[GGA-PBEsol] GaAl6As6Sb (Cm), neutral Al on the As site (site 2 of 6), 42 atoms per supercell, pure elements as reference (remark: doubtful): formation energy = 3.6 eV
[HSE] BaBe2ZnB2O6F2 (P-3), neutral B-on-Be antisite, 42-atom cell, from the pure elements (remark: doubtful: it includes the strain energy of another functional's geometry): formation energy = 5.0 eV
[HSE] Na2SVO4F3 (P-1), neutral O vacancy (site 4 of 4), 44 atoms per supercell, pure elements as reference (remark: doubtful: it includes the strain energy of another functional's geometry): formation energy = 2.8 eV
[GGA-PBEsol] Nb2Co2GaBi (I-42d), neutral Nb-on-Ga antisite, 24-atom cell, from the pure elements (remark: doubtful): formation energy = 3.1 eV
[r2SCAN+rVV10] Ruddlesden-Popper Sr3Mn2O7, neutral Mn vacancy, 48 atoms per supercell, pure elements as reference (remark: not the ground state; doubtful: it includes the strain energy of another functional's geometry): formation energy = 10.0 eV
[GGA-PBEsol] Hf6PtTe2 (P31m), neutral Te-on-Hf antisite (11-fold site), 27-atom cell, from the pure elements: formation energy = 0.9 eV
[HSE] La2Rh2Au (P4/mbm), neutral La on the Au site, 30 atoms per supercell, pure elements as reference (remark: doubtful: it includes the strain energy of another functional's geometry): formation energy = 0.8 eV
[HSE] InGa5P6 (Pm), neutral Ga-on-P antisite (site 1 of 6), 24-atom cell, from the pure elements (remark: doubtful: it includes the strain energy of another functional's geometry): formation energy = 2.7 eV
[r²SCAN] SrLaAg2Ge2 (P-3m1), neutral H interstitial defect, 24 atoms per supercell, pure elements as reference: formation energy = -0.3 eV
[SCAN+rVV10] Sc2IrPtIn4 (Amm2), neutral Sc vacancy (next to 2 Pt), 24 atoms per supercell, pure elements as reference (remark: doubtful: it includes the strain energy of another functional's geometry): formation energy = 2.8 eV
[r²SCAN] Sc4TiAl3 (P4/mmm), neutral Ti vacancy, 32 atoms per supercell, pure elements as reference (remark: doubtful: it includes the strain energy of another functional's geometry): formation energy = 0.4 eV
[r2SCAN+SOC] GaAl3N2As2 (Pm), neutral Al on the Ga site, 32 atoms per supercell, pure elements as reference (remark: doubtful: it includes the strain energy of another functional's geometry): formation energy = -1.1 eV
[DFT-LDA] FeCo2 (R3m), neutral Co vacancy (6-fold site), iron-rich, 24 atoms/cell (remark: doubtful: it includes the strain energy of another functional's geometry): formation energy = 1.5 eV
[r2SCAN+D3(BJ)] CdHg2S3 (C2), neutral Cu interstitial defect, 24 atoms per supercell, pure elements as reference: formation energy = 1.4 eV
[HSE] SrCuBiSe3 (P-1), neutral Se vacancy (5-fold site), 36 atoms per supercell, pure elements as reference (remark: doubtful: it includes the strain energy of another functional's geometry): formation energy = 2.3 eV
[optB86b-vdW] Ge7Si9 (Cm), neutral Si vacancy (site 7 of 9), 48-atom cell, Ge-rich (remark: doubtful: it includes the strain energy of another functional's geometry): formation energy = 3.2 eV
[PET-MAD-S 1.6 (machine-learned potential)] In3Al4As5Sb2 (Cm), neutral Sb on the As site (site 4 of 5), 42 atoms per supercell, pure elements as reference: formation energy = 0.6 eV
[r²SCAN] ordered CdS0.75Se0.25 (Pm), neutral Se vacancy, 32 atoms per supercell, pure elements as reference: formation energy = 2.9 eV
[BEEF-vdW] Hf2Ta3Mo3C8 (P1), neutral Ta vacancy (site 3 of 3), 32-atom cell, from the pure elements (remark: doubtful: it includes the strain energy of another functional's geometry): formation energy = 4.0 eV
[GGA-PBEsol] RuRh2Co (P4/mmm), neutral Rh on the Ru site, 32 atoms per supercell, pure elements as reference: formation energy = -0.1 eV
[GGA-PBEsol] Cs2AgCl (Cmcm), neutral Cl vacancy, 40 atoms per supercell, pure elements as reference: formation energy = 4.3 eV
[PET-OMat-S (machine-learned potential)] YCoSb2 (P4/nmm), neutral Co vacancy, 32 atoms per supercell, pure elements as reference: formation energy = -0.1 eV
[HSE] K2Zn3O4 (C2/c), neutral O vacancy (site 1 of 2), 36 atoms per supercell, pure elements as reference (remark: doubtful: it includes the strain energy of another functional's geometry): formation energy = 3.9 eV
[N12] Cs2CaSe2 (C2/c), neutral Cs vacancy, 30-atom cell, from the pure elements (remark: doubtful: it includes the strain energy of another functional's geometry): formation energy = 2.5 eV
[r²SCAN] TiCoNiZn (F-43m), neutral Zn vacancy, 32 atoms per supercell, pure elements as reference: formation energy = 2.5 eV
[PET-OMat-S (machine-learned potential)] TiSn2PtSe8 (P2/m), neutral Se vacancy (next to 2 Sn and 1 Ti), 24-atom cell, from the pure elements (remark: doubtful: it includes the strain energy of another functional's geometry): formation energy = 0.8 eV
[GGA-PBEsol] TiMo5Al2 (P-4m2), neutral Ti on the Al site, 32 atoms per supercell, pure elements as reference: formation energy = 0.7 eV
[r²SCAN] LaPtAs (P63/mmc), neutral B interstitial defect, 24 atoms per supercell, pure elements as reference: formation energy = 2.2 eV
[r²SCAN] HfIr4Al3 (P4/mmm), neutral Al-on-Hf antisite, 32-atom cell, from the pure elements: formation energy = 0.5 eV
[HSE] GeSi4C2 (Cm), neutral Si vacancy (site 7 of 8), 42-atom cell, from the pure elements (remark: doubtful: it includes the strain energy of another functional's geometry): formation energy = 1.9 eV
[GGA-PBEsol] Ba2TiRuO6 (I4/mmm), neutral O vacancy, 30-atom cell, from the pure elements: formation energy = 4.1 eV
[GGA-PBEsol] CuI, neutral I on the Cu site in a sheet, iodine-rich, 36 atoms/cell (remark: doubtful: a label or description may not fit the structure that was computed): formation energy = -0.1 eV